DFT results

When an antiparallel bilayer of H-WTe2 on GaS midway between AbbA BaB and AbbA CbC stacking (sites lettered from the bottom, anions in capitals, strained to a common lattice) is calculated with rev-vdW-DF2 (remark: not checked against measurements; sensitive to the choice of valence shells), the total energy relative to the AbbA BaB-stacked bilayer is 21.03 meV per unit cell and the spacing of the atomic planes bounding the van der Waals gap is 3.440 angstrom.